Simulation summary

r2SCAN hyperfine tensors in a cluster-correlation expansion (single nuclei) predicts that the NV⁻ center with three Sn atoms at back sites in 3C-SiC with 3.9% ¹³C and 0.5% ²⁹Si under (−2, −2, −2)% strain has a Ramsey dephasing time of 0.794 µs.